When TaZrONS2 (P2_1, no. 4) is calculated with r2SCAN, the formation energy per atom is -1.94 eV/atom.